When tin(II) carbonate (Pnma, No. 62) is calculated with r2SCAN meta-GGA, the ΔH<sub>f</sub> is -1.3 eV per atom.
We ran r²SCAN+rVV10 on C<sub>6</sub>H<sub>6</sub>N<sub>4</sub>O (P2<sub>1</sub>/c, No. 14) and found that its energy offset between the first and second valence bands is 0.00 eV.
We ran r²SCAN+rVV10 on CsCdNpTe<sub>3</sub> (Cmcm, No. 63) and found that its absolute difference between majority- and minority-spin VBM energies is 0.92 eV and its opposite-spin conduction band edge above the CBM is 0.32 eV.
We ran r²SCAN+U on Mg<sub>3</sub>Fe<sub>3</sub>O<sub>8</sub> (R-3m, No. 166) and found that its density of states at the Fermi level is 0.18 per eV per atom.
When Ba<sub>3</sub>Pt<sub>2</sub>Zn<sub>9</sub> (Immm, No. 71) is calculated with r2SCAN meta-GGA, the V/N is 22 Å3/atom.
When AgBi5Nb4O18 (Cm) is calculated with r2SCAN meta-GGA, the bandgap (r2SCAN, SOC not included) is 2.48 eV.
We ran r2SCAN meta-GGA on TaCrMnGa (F-43m, No. 216) and found that its Ta 5d PDOS per atom integrated over occupied states is 4.1, its Ta 5d-band center vs. E<sub>F</sub> (occupied states) is -2.56 eV, its Cr 3d PDOS per atom integrated over occupied states is 5.1, its Cr 3d-band center vs. E<sub>F</sub> (occupied states) is -2.30 eV, its Mn 3d PDOS per atom integrated over occupied states is 5.9 and its Mn 3d-band center vs. E<sub>F</sub> (occupied states) is -1.74 eV.
We ran r2SCAN meta-GGA on SrTiGe<sub>3</sub> (P6<sub>3</sub>/mmc, No. 194) and found that its distance between nearest germanium atoms is 2.57 Å, its shortest Ti–Ge bond length is 2.65 Å and its shortest Sr–Ge bond length is 3.18 Å.
When LuPtSn (P-62m, No. 189) is calculated with r2SCAN meta-GGA, the V<sub>zz</sub> at the Lu nucleus is -8.88 ×10²¹ V/m², the asymmetry parameter of the electric field gradient at Lu is 0.96, the abs(C<sub>Q</sub>) for Lu is 750 MHz, the maximum lutetium nuclear quadrupole resonance (NQR) frequency is 145 MHz, the V<sub>zz</sub> at the Sn nucleus is 7.53 ×10²¹ V/m² and the asymmetry parameter of the electric field gradient at Sn is 0.75.
When K3DySc2Te6 (C2/m) is calculated with r²SCAN+rVV10 (remark: 4f levels left out), the energy above the convex hull is 5 meV/atom, the density is 4.77 g cm⁻³ and the energy of formation including the spin-orbit interaction is -1.525 eV per atom.
When AgZnCrF6 (P-31c) is calculated with r²SCAN+U, the linear pressure coefficient of E<sub>g</sub> is -49.5 meV/GPa, the calculated change in band gap per unit volumetric strain is 2.45 eV, the calculated dE_g^dir/d ln V is 2.45 eV, the logarithmic derivative of the magnetic moment with respect to volume is 0.02 and the K is 49.5 GPa.
We ran r2SCAN meta-GGA on Pd2PtCu2Au2 (C2/m) (remark: metallic, and in good metals electrons carry most of the heat) and found that its Pugh ratio (K/G) is 3.94, its speed of longitudinal sound waves is 3.99 km s⁻¹, its transverse sound velocity is 1.74 km s⁻¹, its mean sound speed is 1.96 km s⁻¹, its Debye temperature T<sub>D</sub> is 238 K and its minimum lattice thermal conductivity κ<sub>min</sub> is 0.69 W/(m·K).
When Ti<sub>6</sub>PtAs<sub>2</sub> (P-62m, No. 189) is calculated with r2SCAN meta-GGA, the spectral reflectance R(λ) at 450 nm is 49 %, the spectral reflectance R(λ) at 550 nm is 55 %, the spectral reflectance R(λ) at 633 nm is 61 % and the spectral reflectance R(λ) at 650 nm is 61 %.
When Ti<sub>2</sub>Ni<sub>9</sub>Ga (P4/mmm, No. 123) is calculated with r2SCAN meta-GGA, the unscreened Drude plasma energy is 2.36 eV, the minimum unscreened plasma energy over polarizations is 2.16 eV, the lowest plasmon energy ħω_pl is 13.34 eV, the quasi-static Q<sub>LSPR</sub> (−ε<sub>1</sub>/ε<sub>2</sub>) at 633 nm is 0.23, the solar-weighted absorptance of an optically thick sample is 35 % and the VLT (10 nm film) is 12 %.
When Zr<sub>2</sub>Mo (Cmcm, No. 63) is calculated with r2SCAN meta-GGA, the ε′(633 nm) is -1.5 and the imaginary part of the dielectric function at 633 nm is 21.
When 193Ir Mössbauer spectroscopy of BaIrAs (P2<sub>1</sub>3, No. 198) is calculated with r²SCAN+rVV10, the isomeric shift of iridium referred to Ir metal is 0.58 mm/s.